{"compound": "HfZrO4 (HZO)", "space_group": "Pc", "system": "nearest-neighbor V_Hf–H_i pair, polar orthorhombic phase, Hf and Zr in alternate (001) planes, charge -3, atom: Zr with 7 O at 1.94 to 2.28 Å, 3.4 Å from the defect", "method": "r²SCAN ΔSCF", "remark": "such values missed their lab check, which had only other elements", "Zr 3d core-level shift relative to the perfect crystal [eV]": -0.73, "Zr 3d BE shift due to initial-state effects, relative to the perfect lattice [eV]": -0.72, "screening contribution to the Zr 3d binding-energy shift with respect to the pristine crystal [eV]": -0.01}
{"compound": "monoclinic ZrO2", "space_group": "P21/c", "system": "Si on Zr's site next to interstitial O, charge 0, atom: Zr with 8 O at 2.07 to 2.44 Å, 2.4 Å from the defect", "method": "HSE06 ΔSCF on r²SCAN geometries", "remark": "such values missed their lab check, which had only other elements", "Zr 3d core-level shift relative to the perfect crystal [eV]": 0.00}
{"compound": "amorphous Hf0.5Zr0.5O2 on an amorphous SiO2 substrate", "system": "Zr atom (bonded to 6 O at 1.99 to 2.58 Å; 5.7 Å into the amorphous Hf0.5Zr0.5O2 from the interface) in a stack", "method": "PBEsol ΔSCF on HSE06 geometries", "remark": "atoms' shifts narrowly missed their lab check; one small model of the interface", "zirconium 3d binding energy minus its average over the interior of the amorphous Hf0.5Zr0.5O2 layer [eV]": -0.05, "initial-state shift ΔE_B of the Zr 3d level relative to its mean in the interior of the amorphous Hf0.5Zr0.5O2 [eV]": -0.07, "Zr 3d final-state shift vs. the mean BE inside the a-Hf0.5Zr0.5O2 layer [eV]": 0.02}
{"compound": "amorphous ZrO2 on an amorphous Al2O3 substrate", "system": "Zr atom (bonded to 6 O at 2.01 to 2.45 Å; 2.2 Å from the defect's centre; 2.8 Å into the amorphous ZrO2 from the interface) at an O vacancy (charge 0; 1.7 Å into the amorphous ZrO2 from the interface) in a stack", "method": "PBEsol ΔSCF on HSE06 geometries", "remark": "atoms' shifts narrowly missed their lab check; one small model of the interface", "Zr 3d BE shift (reference: mean peak position inside the amorphous ZrO2, defect absent) [eV]": -0.38, "Zr 3d ΔBE (initial-state part, ref. mean BE inside a-ZrO2 without the defect) [eV]": 0.03, "final-state term in ΔE_B(Zr 3d), taking the interior mean of the defect-free amorphous ZrO2 as zero [eV]": -0.41}